DFT results

We ran r²SCAN+U ΔSCF on Cs2NaGdHF5 in Amm2, orthorhombic (site: Gd1) and found that its Stokes shift ΔS for Ce³⁺ ions is 0.32 eV.
We ran r²SCAN+U ΔSCF on SrAl2S4 in Fddd and found that its Stokes shift ΔS for Ce³⁺ ions is 0.09 eV.
We ran r²SCAN+U ΔSCF on Cs2NaYBr6 in I4/m, tetragonal and found that its Stokes shift ΔS for Ce³⁺ ions is 0.10 eV.
We ran PBEsol ΔSCF on LaOI (lanthanum oxyiodide) in P4/nmm, tetragonal and found that its Stokes shift ΔS for Ce³⁺ ions is 0.20 eV.
When LaYB2O6 in P-1 (site: La1) is calculated with PBEsol ΔSCF, the Stokes shift ΔS for Ce³⁺ ions is 0.14 eV.
When Ca2Al2SiO7 (C2AS) in P2_1, monoclinic is calculated with r²SCAN+U ΔSCF, the Stokes shift ΔS for Ce³⁺ ions is 0.32 eV.
When La12OCl34 in Pm, monoclinic (site: La5) is calculated with r²SCAN+U ΔSCF, the Stokes shift ΔS for Ce³⁺ ions is 0.11 eV.
When Gd3O(CO3)3(OH) in C2, monoclinic (site: Gd6) is calculated with PBEsol ΔSCF, the Stokes shift ΔS for Ce³⁺ ions is 0.84 eV.